Calculated properties

Formula & Space group & Functional & Resistivity–mean free path product along the worst axis [×10⁻¹⁶ Ω m²] \\
\hline
Hf2V4Ga3N3 & C2/c & DFT (r2SCAN) & 84.4 \\